Calculated properties

At the HSE06 level, the neutral tellurium vacancy (site 7 of 7) in CdHgZn$_5$Te$_7$ in R3m (supercell of 42 atoms) shows a calculated largest E$_g$ near the Fermi energy of 1.352 eV and a calculated gap between the highest occupied and lowest unoccupied levels of 1.352 eV. According to CAM-B3LYP, a neutral tellurium self-interstitial in BaCuCrTe$_3$ in P2$_1$/m (supercell of 24 atoms) has a calculated largest E$_g$ near the Fermi energy of 2.969 eV, a calculated gap between the highest occupied and lowest unoccupied levels of 2.969 eV, a net magnetic moment of the simulation cell (spin only) of 12 Bohr magnetons and a largest local spin magnetic moment μ$_{spin}$ of 3.420 Bohr magnetons. At the HSE06 level, a substitutional selenium impurity at the oxygen site (site 3 of 6) in ZnIn$_2$VO$_6$ in P1 (1 in every 18 substituted) shows a calculated largest E$_g$ near the Fermi energy of 2.489 eV, a calculated gap between the highest occupied and lowest unoccupied levels of 2.489 eV, a net magnetic moment of the simulation cell (spin only) of 3 Bohr magnetons and a largest local spin magnetic moment μ$_{spin}$ of 0.819 Bohr magnetons. At the PBE0 level, Ra substituting for Cs in CsNO2 in P3121 (1 in 9) shows a calculated largest E$_g$ near the Fermi energy of 2.986 eV, a calculated gap between the highest occupied and lowest unoccupied levels of 0.737 eV, a net magnetic moment of the simulation cell (spin only) of 1 Bohr magnetons and a largest local spin magnetic moment μ$_{spin}$ of 0.206 Bohr magnetons.